DFT results

formula  symmetry  case  functional  remark  magnetization M [Bohr magnetons per atom]
Al3NiCo4  No. 65  -  SOGGA11  -  0.19
(001) gamma-MnO2 surface  No. 12  15.0 Å film  DFT-LDA  not the ground state  1.00
(10-11) AlGaFe3 surface  No. 166  12.5 Å film  DFT (PBEsol)  -  1.06
Ba2VSe4  P21/m  -  r2SCAN meta-GGA  -  0.14
FeIrPt6  I4/mmm  (100) surface, 5.8 Å film  r2SCAN meta-GGA  -  0.59
ErAg2In  Fm-3m  (110) surface, 4.9 Å film  r²SCAN+SOC  -  0.67
CoIr2Ti4  No. 166  -  HISS  -  0.14
(110) NiMn2Cr surface  No. 225  6.0 Å film  DFT (PBEsol)  doubtful  1.02
Rb2RhCo2S4  Fmmm  (110) surface, 9.8 Å film  HSE06 hybrid DFT  -  0.44
(110) NiCo3Mn4 surface  No. 123  10.0 Å film  DFT (PBEsol)  -  2.02
(11-20) Cu5Co3 surface  No. 166  6.2 Å film  r2SCAN meta-GGA  -  0.71
ZrV2Te6  C2/m  -  DFT-LDA  -  0.28
GdS2  No. 14  -  r2SCAN meta-GGA  -  2.33
KPrTe2  R-3m  -  HSEsol  -  0.50
(11-20) AuMn2N surface  No. 166  4.3 Å film  PBEsol+SOC  doubtful  0.95
NiPd2  -  (001)-oriented slab, about 12 Å thick ({110} on the underlying cubic axes)  HSE06 hybrid DFT  -  0.61
Pd8Ru  No. 139  -  DFT-LDA  -  0.21
(001) perovskite RuCaO3 surface  -  7.9 Å film  DFT (PBEsol)  doubtful  0.21
AmP  Fm-3m  (001) surface, 8.4 Å film  DFT-LDA  -  3.00
(100) CoFeSrSi2 surface  No. 119  7.9 Å film  HISS  -  0.60
Mn3NbTiHf  No. 139  -  DFT-LDA  -  0.19
V4CoRu3  Im-3m  -  DFT (PBEsol)  -  0.40
(100) BiVO3 surface  No. 62  11.2 Å film  r²SCAN+rVV10  -  0.40
Co5InAl4  P4/mmm  (101) surface, 5.6 Å film  r2SCAN meta-GGA  -  0.52